Computed values

| Crystal | Symmetry | System | Theory | Result |
|---|---|---|---|---|
| monoclinic Co1 Fe2 Ni1 | P2/m, #10 | ε = +2% along [010], all other strain components zero | PET-OMat-S (machine-learned potential) | E(ε) − E(0) 4.450 meV/atom; tension-positive uniaxial stress 6.098 GPa |
| cubic actinium dihydride | Fm3̄m, #225 | - | r²SCAN+rVV10 | density of states N(E) averaged over approximately E_F ± 0.2 eV 0.285 states/eV per atom; Fermi velocity averaged over the Fermi surface 6.010 10⁵ m/s |
| hexagonal Se1 Te1 W1 | P6₃mc, #186 | ε_[112̄0] = +1%, uniaxial | GW (G0W0 from PBE) | calculated band-gap energy 0.97 eV |
| NiPS3 | C2/m | +1% biaxial strain in the (001) plane, other dimensions held | HSE | net magnetic moment μ 0.00 μ_B/atom |